First-principles data

Tm2OS2 (P21/c, no. 14) | r²SCAN | energy of formation -2.99 eV per atom
La5ON4 (Immm, no. 71) | r²SCAN | energy of formation -1.89 eV per atom
K3Ti8O17 (Cm, no. 8) | r2SCAN+U | energy of formation -3.14 eV per atom
La2NiOsO6 (R-3, no. 148) | r2SCAN+U | energy of formation -2.53 eV per atom
Rh3SbTe (Pmc21, no. 26) | r²SCAN | energy of formation -0.35 eV per atom
CoPd2Cu (R3m) | r²SCAN | energy of formation 0.03 eV per atom
La5CO4 (I4/m, no. 87) | r²SCAN | energy of formation -2.54 eV per atom
Ca6PuO8 (Fm-3m) | r²SCAN | energy of formation -3.21 eV per atom
LiYAuAl (F-43m, no. 216) | r²SCAN | energy of formation -0.67 eV per atom
K3SbTe4 (I-43m) | r2SCAN+rVV10 | energy of formation -0.81 eV per atom
NiInZrSe3 (P21/m, no. 11) | r²SCAN | energy of formation -0.93 eV per atom
Ni2Pd2Cu (Cmmm) | r²SCAN | energy of formation 0.06 eV per atom
Mg2HfZn3 (P4/mmm, no. 123) | r²SCAN | energy of formation -0.14 eV per atom
MgMn2Au8 (C2/m, no. 12) | r²SCAN | energy of formation -0.30 eV per atom
Mn2Ir5SnB2 (P4/mbm, no. 127) | r²SCAN | energy of formation -0.36 eV per atom
Ba2SmBiO6 (R-3, no. 148) | r²SCAN | energy of formation -2.62 eV per atom